Simulation summary

Formula, Space group, Method, Fröhlich hole–LO-phonon coupling constant α, Large hole polaron binding energy [meV], High-frequency dielectric constant ε∞ used in the polaron model, Static relative permittivity εs entering the polaron model, ⟨ħω_LO⟩ [meV]
As2O3, Pna21, r²SCAN, 2.20, 165.4, 3.54, 6.6, 73